First-principles data

Compound	Method	Shortest C–Ir bond length between adsorbate and surface [angstrom]	r(C–C) within the adsorbate [angstrom]	Intra-adsorbate C–H bond length [angstrom]	Intra-adsorbate C–O bond length [angstrom]
CCHO adsorbed on Ir(111)	rev-vdW-DF2	2.02	1.49	1.12	1.21